DFT results

tetragonal Be₃In₂Te₄ (I4̄m2, no. 119) by r2SCAN -> B_0 47 GPa
orthorhombic Cr₄AlB₄ (Immm, no. 71) by r2SCAN -> B_0 244 GPa
trigonal Cu₂Be₁₃Te₁₄ (P3m1, no. 156) by r2SCAN+rVV10 -> B_0 62 GPa
TiTa2O4N2 (P42/mnm) by r2SCAN -> B_0 254 GPa
trigonal Cd₂ZnI₆ (P3̄1m, no. 162) by r2SCAN -> B_0 13 GPa
CoRuB2 (Cmcm) by r2SCAN -> B_0 319 GPa
tetragonal Ta₉IrSb₂ (P4₂/mmc, no. 131) by r2SCAN+rVV10 -> B_0 218 GPa
monoclinic Ge₃SeS₂ (P2₁/m, no. 11) by r2SCAN+rVV10 -> B_0 28 GPa
Ca2V3O8 (C2/m) by r2SCAN+U -> B_0 132 GPa
tetragonal BeAl₂Se₄ (I4̄2m, no. 121) by r2SCAN+rVV10 -> B_0 55 GPa
triclinic Y₂W₃O₁₂ (P1̄, no. 2) by r2SCAN -> B_0 69 GPa
monoclinic Ca₂InGa₂GeSi₂O₁₂F (P2₁/m, no. 11) by r2SCAN -> B_0 117 GPa